Calculated properties

crystal  space group  system  functional  result  observed
Al1 N1  -  (110)-oriented film, roughly 11 Å in thickness, outermost Al sites occupied by B  PW91  CBM depth below vacuum 5.21 eV  -
C8 Mo1 Si7  R3m  -  GGA-PBEsol  ΔHf -0.13 eV per atom  -
rock-salt PbTe  Fm-3m  (001) surface, 19.3 Å film  HSE06@PBE  calculated band gap 1.34 eV  bulk PbTe (rock salt, Fm-3m): band gap = 0.31 eV (300 K)
Hf1 Nb1 S4  P-3m1  neutral Hf-on-Nb antisite defect, simulation box of 24 atoms  DFT-LDA  near-Fermi-level density of states (DOS, window half-width ≈ 0.4 eV) 0.304 states/eV per atom  -
(010)-oriented Pb3 Se2 Te1 surface  P2_1/m  8.8 Å slab  HSE06@PBE  CBM depth below vacuum 3.63 eV  -
Ge2 Si2 Ta1 Ti1  C2  -  DFT-LDA  near-Fermi-level density of states (DOS, window half-width ≈ 0.2 eV) 0.301 states/eV per atom  -
NaCl-type SnSe  -  neutral interstitial Cu, simulation box of 32 atoms  GGA-PBEsol  maximum host-atom displacement Δr_max 0.244 Å  -
(010)-oriented M'-YTaO4 surface  P2/c  16.3 Å slab  GGA-PBEsol  E_vac − E_VBM 7.63 eV  -